Computed values

HSE run on P₂RhU (P4/nmm, No. 129) (remark: doubtful: it includes the strain energy of another functional's geometry) finished: formation energy per atom = -1.0 eV per atom
r²SCAN run on AlCr₄Mo (F-43m, No. 216) finished: formation energy per atom = 0.1 eV per atom
r²SCAN run on BaAgCl6 (R-3m) finished: formation energy per atom = -1.2 eV per atom
DFT-LDA run on MnZn₂ (P4/mmm, No. 123) (remark: not the ground state; doubtful: it includes the strain energy of another functional's geometry) finished: formation energy per atom = 0.3 eV per atom
MACE-MPA-0 (machine-learned potential) run on CuNi₂Te₆ (C2/m, No. 12) (remark: doubtful: it includes the strain energy of another functional's geometry) finished: formation energy per atom = -0.2 eV per atom
DFT-LDA run on Pb₄S₇Sn₃ (Imm2, No. 44) finished: formation energy per atom = -0.6 eV per atom
vdW-DF-cx run on PbCl2-type Cl₂Sn, P21/c before relaxation finished: formation energy per atom = -1.4 eV per atom; vs lab value: formation enthalpy -331 kJ/mol (orthorhombic)
PET-OMAD-S (machine-learned potential) run on Au₂InSb (P4/mmm, No. 123) finished: formation energy per atom = -0.1 eV per atom
GGA-PBEsol run on Al₆CrTa (P4/mmm, No. 123) finished: formation energy per atom = -0.2 eV per atom
OFR2 run on HfN₄VZr₂ (C2, No. 5), magnetic ordering: ferromagnetic (remark: doubtful: it includes the strain energy of another functional's geometry) finished: formation energy per atom = -1.8 eV per atom
PET-MAD-S 1.6 (machine-learned potential) run on Cu₃SbTe₄ (I-42m, No. 121) finished: formation energy per atom = -0.1 eV per atom
PET-OMat-S (machine-learned potential) run on CoFeV₈Zn₂ (I4/mmm, No. 139) finished: formation energy per atom = 0.0 eV per atom